DFT results

[HSE06] rhombohedral LaAlO3 (R-3c), Ca on La's site next to Mg on Al's site, in its lowest form at each charge (remark: rough, as the host's stress is far from linear; the pair may not be bound; it may have changed its form; not checked against measurements): thermodynamic transition level (0/-2) relative to the valence band maximum, uniaxial stress along [100] giving +1% strain, energetically preferred orientation = 0.682 eV